DFT results

Compound; Symmetry; Functional; Result
triclinic C₅H₉Al₃FN₂O₁₂P₃; P-1; r2SCAN+rVV10; "mean Bader basin volume (N) 11.6 Å³; mean Bader basin volume (H) 5.8 Å³; mean Bader basin volume (Al) 3.4 Å³; mean Bader basin volume (C) 10.2 Å³; mean Bader basin volume (P) 2.7 Å³; mean Bader basin volume (O) 17.3 Å³"
cubic Al₃LuPb₂O₈; Pn-3m; DFT (r2SCAN); "mean Bader basin volume (Pb) 24.7 Å³; mean Bader basin volume (Lu) 12.5 Å³; mean Bader basin volume (Al) 3.5 Å³; mean Bader basin volume (O) 17.0 Å³"